DFT results

2H-tungsten disulphide in No. 194, substitutional Ge impurity at the S site (GeS) | DD-RSH-CAM | d_NN(Ge–W) at q = 0: 2.55 angstrom | Δr(Ge) from the lattice site, q = 0: 0.29 angstrom | d_NN(Ge–W) at q = -1: 2.53 angstrom | Δr(Ge) from the lattice site, q = -1: 0.21 angstrom | d_NN(Ge–W) at q = -2: 2.60 angstrom | Δr(Ge) from the lattice site, q = -2: 0.31 angstrom